Computed values

We ran PBEsol on a (110)-oriented MgAuIn surface in F-43m (film thickness 6.8 Å) and found that its density of states within about 0.2 eV of the Fermi energy is 0.552 states/eV per atom. We ran HSE03 on a thin (10-10)-oriented layer of CoPt (thickness ≈ 9 Å, Ni substituted for the outermost Pt) and found that its density of states within about 0.2 eV of the Fermi energy is 0.328 states/eV per atom, its spin polarisation near the Fermi level is -18.14 % and its largest on-site spin moment is 2.272 μ_B. When CaScCu2Ga2 in P-3m1 is calculated with PBEsol, the density of states within about 0.2 eV of the Fermi energy is 0.462 states/eV per atom, the Hill shear modulus is 47.30 GPa, the E_VRH is 116.5 GPa, the elastic tensor component C11 is 182.9 GPa, the elastic tensor component C12 is 55.86 GPa and the elastic tensor component C13 is 25.38 GPa. We ran r2SCAN+D3(BJ) on ZrPtSe2Te2 in Cm and found that its density of states within about 0.2 eV of the Fermi energy is 0.170 states/eV per atom. We ran r2SCAN on a thin (100)-oriented layer of Pt8Al (approximately 8 Å thick, {110} in cubic notation) and found that its density of states within about 0.2 eV of the Fermi energy is 1.130 states/eV per atom. We ran PBEsol on a thin (001)-oriented layer of HfTi2VO8 (≈10-Å-thick layer with the outermost O substituted by S, indices in the ordered crystal's lattice basis) and found that its density of states within about 0.2 eV of the Fermi energy is 0.404 states/eV per atom, its spin polarisation near the Fermi level is 87.86 % and its largest on-site spin moment is 1.194 μ_B. We ran r2SCAN on Ni2AuIn4 in R-3m and found that its density of states within about 0.2 eV of the Fermi energy is 0.452 states/eV per atom. We ran AM05 on TaRh2Ni in I4/mmm and found that its density of states within about 0.2 eV of the Fermi energy is 1.021 states/eV per atom and its average Fermi velocity is 3.123 10⁵ m/s. We ran HSE06 on the (11-20) surface of LaCrAs2 in R-3m (6.0 Å film) and found that its density of states within about 0.2 eV of the Fermi energy is 0.236 states/eV per atom, its spin polarisation near the Fermi level is 37.15 % and its largest on-site spin moment is 3.641 μ_B. When a (100)-oriented MgLa2Co2 surface in C2/m (film thickness 8.7 Å) is calculated with rMS-RPBEl, the density of states within about 0.2 eV of the Fermi energy is 0.769 states/eV per atom. We ran PBEsol on a (010)-oriented SrSb2 surface in P2_1/m (film thickness 8.7 Å) and found that its density of states within about 0.2 eV of the Fermi energy is 0.290 states/eV per atom. We ran mBEEF on a (100)-oriented TaIr2Cu surface in I4/mmm (film thickness 7.9 Å) (remark: doubtful) and found that its density of states within about 0.2 eV of the Fermi energy is 0.731 states/eV per atom.